{"compound": "TiNi2Zn", "space_group": "Fm-3m, No. 225", "method": "r²SCAN", "remark": "metallic, and in good metals electrons carry most of the heat", "Pugh ratio (K/G)": 2.91, "longitudinal acoustic velocity [km/s]": 5.78, "sound velocity vT (shear mode) [km/s]": 2.81, "vm [km/s]": 3.15, "Debye temperature θD [K]": 407, "minimum lattice thermal conductivity [W/m-K]": 1.2}
{"compound": "AgTiO(AsO4)", "space_group": "C2/c, No. 15", "method": "r²SCAN", "effective mass of electrons [mₑ]": 1.50}